DFT results

At the PET-OMAD-S (machine-learned potential) level, Pb5Si3 [Amm2] (remark: without LO-TO splitting) shows a highest phonon wavenumber at q = 0 (without LO–TO splitting) of 439 cm⁻¹.
According to PBEsol, CSi3 [R-3m] (remark: without LO-TO splitting) has a highest phonon wavenumber at q = 0 (without LO–TO splitting) of 718 cm⁻¹.
At the PBEsol level, ordered Sn0.1Si0.9 [Imm2] (remark: without LO-TO splitting) shows a highest phonon wavenumber at q = 0 (without LO–TO splitting) of 498 cm⁻¹.
At the LDA level, MgScPtZn [F-43m] (remark: without LO-TO splitting) shows a highest phonon wavenumber at q = 0 (without LO–TO splitting) of 281 cm⁻¹.
At the PBEsol level, YGe3 [Cmcm] (uniaxial strain ∥ [010]: -2%) (remark: without LO-TO splitting) shows a highest phonon wavenumber at q = 0 (without LO–TO splitting) of 261 cm⁻¹.
At the PBEsol level, PdPt3Se4 [C2/m] (remark: without LO-TO splitting) shows a highest phonon wavenumber at q = 0 (without LO–TO splitting) of 221 cm⁻¹.
At the HSE06+D3(BJ) level, TeOF2 [Pca21] (remark: without LO-TO splitting) shows a highest phonon wavenumber at q = 0 (without LO–TO splitting) of 782 cm⁻¹.
According to r2SCAN, RbKMgH4 [I4mm] (under an applied pressure of 5 GPa) (remark: without LO-TO splitting) has a highest phonon wavenumber at q = 0 (without LO–TO splitting) of 1347 cm⁻¹.
At the HSE06 level, Cu5Al [F-43m] (remark: without LO-TO splitting) shows a highest phonon wavenumber at q = 0 (without LO–TO splitting) of 364 cm⁻¹.
At the PBEsol level, Sr4HfGe3O12 [P-1] (on the lattice of Ca4HfGe3O12) (remark: without LO-TO splitting) shows a highest phonon wavenumber at q = 0 (without LO–TO splitting) of 910 cm⁻¹.
At the PBEsol level, ordered Cd0.4Mg0.6S0.6Se0.4 [Imm2] (remark: without LO-TO splitting) shows a highest phonon wavenumber at q = 0 (without LO–TO splitting) of 365 cm⁻¹.
At the HSE06+D3(BJ) level, InGaTe3 [Cmc21] (uniaxial [100] strain of +4.5%, laterally clamped) (remark: without LO-TO splitting) shows a highest phonon wavenumber at q = 0 (without LO–TO splitting) of 240 cm⁻¹.